Within GGA-PBEsol, Ru7 V1 in #225 is found to have a lowest Γ-point phonon frequency excluding acoustic modes (imaginary reported as negative) of 114.8 cm^-1.
H6 Rh1 Sc1 in #166 was studied in GGA-PBEsol, where its lowest Γ-point phonon frequency excluding acoustic modes (imaginary reported as negative) equals 43.00 cm^-1.
Ba3 Cu4 Sb4 in #12 was studied in MACE-MPA-0 (machine-learned potential), where its lowest Γ-point phonon frequency excluding acoustic modes (imaginary reported as negative) equals 21.19 cm^-1.
Within PET-OMat-S (machine-learned potential), Al1 Ga1 P1 Sb1 in #26 is found to have a lowest Γ-point phonon frequency excluding acoustic modes (imaginary reported as negative) of 55.20 cm^-1.
FeIrNi6 in P4/mmm was studied in LDA, where its lowest Γ-point phonon frequency excluding acoustic modes (imaginary reported as negative) equals 129.3 cm^-1.
Within r²SCAN, HgCdSeTe in R3m is found to have a lowest Γ-point phonon frequency excluding acoustic modes (imaginary reported as negative) of 21.97 cm^-1.
YTa7O19 in P-6c2 (+1.5% biaxial strain in the (0001) plane) was studied in GGA-PBEsol, where its lowest Γ-point phonon frequency excluding acoustic modes (imaginary reported as negative) equals 38.99 cm^-1, its mean electronic dielectric constant ε∞ equals 5.574, its long-wavelength index of refraction (isotropic average) equals 2.361 and its birefringence n∥ − n⊥ relative to the optic axis equals 0.049.
Within PET-OMat-S (machine-learned potential), LiZrRhPb in F-43m is found to have a lowest Γ-point phonon frequency excluding acoustic modes (imaginary reported as negative) of 141.6 cm^-1.
Al1 B1 Li2 Se4 in #82 was studied in PET-OMAD-S+D3(BJ) (machine-learned potential), where its lowest Γ-point phonon frequency excluding acoustic modes (imaginary reported as negative) equals 70.72 cm^-1.
Within SevenNet-0 (machine-learned potential), Bi1 N1 Zr2 in #194 (remark: doubtful: it relaxed to a cell whose proportions differ from the given one's by over 8%) is found to have a lowest Γ-point phonon frequency excluding acoustic modes (imaginary reported as negative) of 38.96 cm^-1.
N3 Sc1 Ti2 in #164 was studied in GGA-PBEsol, where its lowest Γ-point phonon frequency excluding acoustic modes (imaginary reported as negative) equals 194.3 cm^-1.
Within GGA-PBEsol, Ag1 F4 La1 in #123 is found to have a lowest Γ-point phonon frequency excluding acoustic modes (imaginary reported as negative) of 73.97 cm^-1, a mean electronic dielectric constant ε∞ of 2.812, a long-wavelength index of refraction (isotropic average) of 1.677 and a birefringence n∥ − n⊥ relative to the optic axis of -0.018.
S2 Se2 Ti1 V1 in #164 was studied in LDA (remark: doubtful), where its lowest Γ-point phonon frequency excluding acoustic modes (imaginary reported as negative) equals 46.36 cm^-1.
Within PET-OMAD-S+D3(BJ) (machine-learned potential), Na2InGaSe4 in I-4 (remark: doubtful: it relaxed to a cell whose proportions differ from the given one's by over 8%) is found to have a lowest Γ-point phonon frequency excluding acoustic modes (imaginary reported as negative) of 66.47 cm^-1.
Within LDA, As1 La1 O3 in #160 (remark: doubtful: it relaxed to a cell whose proportions differ from the given one's by over 8%) is found to have a lowest Γ-point phonon frequency excluding acoustic modes (imaginary reported as negative) of 110.5 cm^-1, a mean electronic dielectric constant ε∞ of 3.609, a long-wavelength index of refraction (isotropic average) of 1.900 and a birefringence n∥ − n⊥ relative to the optic axis of -0.081.
Within rigid-ion Morse (force field), tetragonal calcium titanium trioxide in #140 (-1.5% uniaxial strain parallel to [110]) is found to have a lowest Γ-point phonon frequency excluding acoustic modes (imaginary reported as negative) of -92.40 cm^-1.